B2 MnPd, biaxially strained by +2.4% in the (001) plane, cell otherwise fixed / GGA-PBEsol (remark: not the ground state) / net magnetization: 2.21 Bohr magnetons per atom
lithium iron oxide (Li₆FeO₄) (P1) / PBE+U / net magnetization: 0.36 Bohr magnetons per atom
intermetallic Ag₂CoNiAl₄ (P4mm), in the Ru₂CoNiAl₄ lattice / r²SCAN / net magnetization: 0.10 Bohr magnetons per atom
intermetallic CrFe₃ (P6₃/mmc) / r²SCAN (remark: doubtful: it relaxed to a cell whose proportions differ from the given one's by over 8%) / net magnetization: 1.10 Bohr magnetons per atom
SrCuCrS3 (P21/m), spins up-down-up-down / GGA-PBEsol / net magnetization: 0.00 Bohr magnetons per atom
V5CuFe4 (P4/mmm) / r²SCAN (remark: doubtful: it relaxed to a cell whose proportions differ from the given one's by over 8%) / net magnetization: 0.01 Bohr magnetons per atom
MnPtCuAl (F-43m), spins up-up-down-down / r²SCAN / net magnetization: 0.00 Bohr magnetons per atom
intermetallic Mn₂Fe₃Pt₅ (P4/mmm) / AM05 (remark: not the ground state) / net magnetization: 1.79 Bohr magnetons per atom
lead cobalt tungstate (C2/m) / HSE / net magnetization: 0.30 Bohr magnetons per atom
chromium trihydride (Pm-3m) / r²SCAN / net magnetization: 0.67 Bohr magnetons per atom
intermetallic CoPdNi (Imm2), (001) plane strained biaxially by +1.6% / GGA-PBEsol / net magnetization: 0.93 Bohr magnetons per atom
ordered Ta₀.₅Nb₀.₅MnNi₂ (P4/mmm), uniaxially strained by +1% along [001] / optB86b-vdW / net magnetization: 0.59 Bohr magnetons per atom
intermetallic U₂Rh₂In (P4/mbm) / r²SCAN / net magnetization: 0.86 Bohr magnetons per atom
intermetallic Ta₂WFe (P4/mmm), ferromagnetic (110) planes stacked antiferromagnetically / GGA-PBEsol / net magnetization: 0.00 Bohr magnetons per atom
sodium manganese dioxide (P-1) / TASK / net magnetization: 0.00 Bohr magnetons per atom
manganese vanadium oxide (MnVO₄) (Pmc2₁) / GGA-PBEsol / net magnetization: 0.64 Bohr magnetons per atom
rutile vanadium dioxide (P4₂/mnm), 90° spin spiral / DFT-LDA / net magnetization: 0.00 Bohr magnetons per atom
Co2NiGe3 (P4/mmm) / DFT-LDA / net magnetization: 0.14 Bohr magnetons per atom
magnesium lanthanum cobalt oxide (MgLa₂CoO₆) (R-3), +1.6% [0001] uniaxial strain, lateral dimensions fixed / optB86b-vdW / net magnetization: 0.10 Bohr magnetons per atom
intermetallic CaLaGdCu₆ (P6/mmm) / HISS / net magnetization: 0.87 Bohr magnetons per atom
intermetallic Ti₂Cu₃Ni (Cmmm), in the Ti₂Cu₃Al lattice / BEEF-vdW / net magnetization: 0.32 Bohr magnetons per atom
lanthanum titanium trioxide (P3m1) / GGA-PBEsol / net magnetization: 0.20 Bohr magnetons per atom [observed: LaTiO3 (phase not stated): saturation moment per atom = 0.0014 μB (polycrystal, 4.2 K, weak ferromagnet, approximate value)]
MgBeMn2Te4 (R3m) / HSE12s (remark: not the ground state) / net magnetization: 1.25 Bohr magnetons per atom
intermetallic CrFeIr₂ (Pmmm), biaxially strained by +3% in the (001) plane, cell otherwise fixed / GGA-PBEsol (remark: doubtful) / net magnetization: 0.50 Bohr magnetons per atom